We ran DFT-HSE06 on Rh4Al [I4/m] and found that its bulk modulus is 252 GPa. We ran SevenNet-0 (machine-learned potential) on Hg8BeMgS4Se6 [No. 5] and found that its bulk modulus is 44 GPa. We ran MACE-MPA-0 (machine-learned potential) on the zirconium zinc oxide Zr2ZnO [No. 63] and found that its bulk modulus is 143 GPa. When ordered Hf2CSi0.5Ge0.5 [No. 187] is calculated with MACE-MPA-0 (machine-learned potential), the bulk modulus is 168 GPa. We ran DFT-PBEsol on Hf2CSi [No. 194] and found that its bulk modulus is 173 GPa. When the Ti-Mo-Al-Co compound Ti6Mo2AlCo3 [No. 65] is calculated with PET-OMat-S (machine-learned potential), the bulk modulus is 151 GPa. When the palladium platinum selenide Pd3PtSe8 [No. 148] is calculated with DFT-r2SCAN, the bulk modulus is 96 GPa. When the radium magnesium fluoride Ra2MgF6 [No. 139] is calculated with PET-MAD-S 1.6 (machine-learned potential), the bulk modulus is 58 GPa.